Q: What does a fit to the RPA's screening (on r2SCAN's bands) give for zinc-blende ZnSe (space group F-43m, cubic)?
A: The inverse screening length μ is 1.22 Å⁻¹.

Task: estimate the a fit to the RPA's screening (on r2SCAN's bands) result for TlInCl2 (space group P21/m).
Answer: inverse screening length μ 1.18 Å⁻¹

Q: What does a fit to the RPA's screening (on r2SCAN's bands) give for TlIn3Br4 (space group Pmm2, orthorhombic)?
A: The inverse screening length μ is 1.13 Å⁻¹.

Q: What does a fit to the RPA's screening (on r2SCAN's bands) give for Na5PS4Cl2 (space group Amm2, orthorhombic)?
A: The inverse screening length μ is 1.19 Å⁻¹.

Task: estimate the a fit to the RPA's screening (on r2SCAN's bands) result for CaGeN2 (space group I-42d).
Answer: inverse screening length μ 1.40 Å⁻¹

Task: estimate the a fit to the RPA's screening (on r2SCAN's bands) result for RbNaBr2 (space group R-3m).
Answer: inverse screening length μ 1.18 Å⁻¹

Q: What does a fit to the RPA's screening (on r2SCAN's bands) give for KBaCl3 (space group P3m1, trigonal)?
A: The inverse screening length μ is 1.26 Å⁻¹.

Q: What does a fit to the RPA's screening (on r2SCAN's bands) give for Sr3SbI3 (space group Pm-3m, cubic)?
A: The inverse screening length μ is 1.11 Å⁻¹.

Q: What does a fit to the RPA's screening (on r2SCAN's bands) give for Cs2AgIrF6 (space group Fm-3m, cubic)?
A: The inverse screening length μ is 1.37 Å⁻¹.

Q: What does a fit to the RPA's screening (on r2SCAN's bands) give for brucite Mg(OH)2 (space group P-3m1)?
A: The inverse screening length μ is 1.42 Å⁻¹.

Task: estimate the a fit to the RPA's screening (on r2SCAN's bands) result for TiGeO4 (space group I-4, tetragonal).
Answer: inverse screening length μ 1.16 Å⁻¹

Q: What does a fit to the RPA's screening (on r2SCAN's bands) give for RbCdSb (space group P6_3/mmc, hexagonal)?
A: The inverse screening length μ is 1.07 Å⁻¹.

Task: estimate the a fit to the RPA's screening (on r2SCAN's bands) result for PbI2 (space group Fd-3m, cubic).
Answer: inverse screening length μ 1.11 Å⁻¹

Q: What does a fit to the RPA's screening (on r2SCAN's bands) give for alpha-SnSe (space group Pnma, orthorhombic)?
A: The inverse screening length μ is 1.19 Å⁻¹.

Task: estimate the a fit to the RPA's screening (on r2SCAN's bands) result for Sr3SiO (space group R-3c).
Answer: inverse screening length μ 1.17 Å⁻¹

Q: What does a fit to the RPA's screening (on r2SCAN's bands) give for KAg2PS4 (space group I-42m, tetragonal)?
A: The inverse screening length μ is 1.28 Å⁻¹.